Computed values

We ran PET-OMat-S (machine-learned potential) on In3AlN3Sb (P3m1) and found that its lowest optical-branch frequency at the BZ center (negative for an imaginary mode) is 31.91 1/cm.
When Pt4SrSb6 (C2/c) is calculated with MACE-MPA-0 (machine-learned potential), the lowest optical-branch frequency at the BZ center (negative for an imaginary mode) is 30.73 1/cm.
When Cs4HClBr2 (P2/m) is calculated with PET-OMAD-S (machine-learned potential), the lowest optical-branch frequency at the BZ center (negative for an imaginary mode) is 25.02 1/cm.
When Nb4Mo (R-3m) is calculated with PBEsol, the lowest optical-branch frequency at the BZ center (negative for an imaginary mode) is 165.5 1/cm.
We ran BEEF-vdW on PtWHf2 (P4/mmm) and found that its lowest optical-branch frequency at the BZ center (negative for an imaginary mode) is 94.35 1/cm.
We ran vdW-DF-cx on SiHBr3 (P63) (remark: doubtful: it relaxed to a cell whose proportions differ from the given one's by over 8%) and found that its lowest optical-branch frequency at the BZ center (negative for an imaginary mode) is 34.79 1/cm.
We ran PET-OMat-S (machine-learned potential) on NiW2TiSi4 (Pm) (remark: doubtful: it relaxed to a cell whose proportions differ from the given one's by over 8%) and found that its lowest optical-branch frequency at the BZ center (negative for an imaginary mode) is 85.22 1/cm.
We ran PBEsol on SnPt2Cr (Fm-3m) (remark: not the ground state) and found that its lowest optical-branch frequency at the BZ center (negative for an imaginary mode) is 62.83 1/cm.
We ran PBEsol on ordered Na0.5Li0.5NbS2 (P-3m1) and found that its lowest optical-branch frequency at the BZ center (negative for an imaginary mode) is 57.16 1/cm, its average electronic part of the relative permittivity is 11.44 and its long-wavelength index of refraction (isotropic average) is 3.383.
When Zr3Sb4 (I4/mmm) is calculated with PET-OMAD-S (machine-learned potential), the lowest optical-branch frequency at the BZ center (negative for an imaginary mode) is 70.75 1/cm.
When Cs3SO4Br (P-43m) is calculated with SevenNet-l3i5 (machine-learned potential), the lowest optical-branch frequency at the BZ center (negative for an imaginary mode) is -60.03 1/cm.
We ran HSE06+D3(BJ) on C12H16Cl4N2O6Pt (P-1) and found that its lowest optical-branch frequency at the BZ center (negative for an imaginary mode) is 41.09 1/cm.
We ran SevenNet-0 (machine-learned potential) on FeCu2BaS4 (I-42m) and found that its lowest optical-branch frequency at the BZ center (negative for an imaginary mode) is 52.36 1/cm.
When SnPt6Ta (P4/mmm) is calculated with PET-OMat-S (machine-learned potential), the lowest optical-branch frequency at the BZ center (negative for an imaginary mode) is 53.85 1/cm.
We ran r²SCAN on NbY3O7 (Pnma) and found that its lowest optical-branch frequency at the BZ center (negative for an imaginary mode) is 30.15 1/cm, its average electronic part of the relative permittivity is 4.395 and its long-wavelength index of refraction (isotropic average) is 2.096.
When C7H10N2O2 (P-1) (at a pressure of 2 GPa) is calculated with r2SCAN+D3(BJ), the lowest optical-branch frequency at the BZ center (negative for an imaginary mode) is 79.99 1/cm.
When Sb4S2TeSeCl4 (Cm) is calculated with PET-OMat-S+D3(BJ) (machine-learned potential) (remark: doubtful: it relaxed to a cell whose proportions differ from the given one's by over 8%), the lowest optical-branch frequency at the BZ center (negative for an imaginary mode) is 22.48 1/cm.
When gamma-AlTi (P4/mmm) (+2.25% strain applied along the [110] axis) is calculated with r²SCAN, the lowest optical-branch frequency at the BZ center (negative for an imaginary mode) is 269.1 1/cm.
When HfSrSe3 (Amm2) is calculated with PET-MAD-S 1.6 (machine-learned potential), the lowest optical-branch frequency at the BZ center (negative for an imaginary mode) is -41.87 1/cm.
When Bi3Mg4K (R-3m) is calculated with MACE-MPA-0 (machine-learned potential), the lowest optical-branch frequency at the BZ center (negative for an imaginary mode) is 29.69 1/cm.
We ran WC on HfAu2 (I4/mmm) (at 3 GPa) and found that its lowest optical-branch frequency at the BZ center (negative for an imaginary mode) is 112.9 1/cm.
We ran MACE-MPA-0 (machine-learned potential) on RuSrBa2Se6 (I4/m) and found that its lowest optical-branch frequency at the BZ center (negative for an imaginary mode) is 25.02 1/cm.
We ran PET-OMAD-S (machine-learned potential) on Al3In3Se2S4 (P1) and found that its lowest optical-branch frequency at the BZ center (negative for an imaginary mode) is 23.37 1/cm.
When Co2GdGe2 (I4/mmm) (lattice parameters set to NpCo2Ge2 values) is calculated with PET-OMat-S (machine-learned potential), the lowest optical-branch frequency at the BZ center (negative for an imaginary mode) is 118.0 1/cm.